First-principles data

[r2SCAN+rVV10] C4H10N4S2 (P-1), at 4 GPa (remark: doubtful): conduction-band effective mass = 1.92 m_0
[PBEsol] KRuF₆ (#148) (remark: doubtful): conduction-band effective mass = 5.25 m_0